Calculations on C10H16F6N10O2Si [P-1] with r²SCAN+rVV10 yield a shortest O–H distance of 0.97 Å, a shortest N–H distance of 1.02 Å, a shortest C–H distance of 1.08 Å, a shortest C–N distance of 1.31 Å and a shortest Si–F distance of 1.68 Å.